Calculated properties

Calculations on Mg on In's site next to Mg on In's site in bixbyite In2O3 (Ia-3) (charge -1, spin 1/2, on the In site with 6 O at a mean 2.18 Å and the In site with 6 O at a mean 2.19 Å, about C1 symmetry, nucleus: Mg with 6 O at 2.10 to 2.18 Å, part of the defect, 2.1 Å from the atom with the most spin) with HSE06 (remark: this charge is never the stable one; the sign means little, as η is near 1) yield a quadrupole coupling eQVzz/h of ²⁵Mg of 4.33 MHz and a field-gradient asymmetry η of 0.92.
Calculations on mercury at the magnesium position in B1 magnesia (charge +1, spin 1/2, about D4h symmetry, nucleus: Mg with 6 O at 2.05 to 2.10 Å, 4.26 Å from the atom with the most spin, mean of 4 alike) with HSE06 yield a quadrupole coupling eQVzz/h of ²⁵Mg of 0.88 MHz, a net spin on the atom (in its Voronoi cell) of 0.006 electrons, a net p spin on the atom (in its PAW sphere) of 0.002 electrons and a net d spin on the atom (in its PAW sphere) of 0.001 electrons.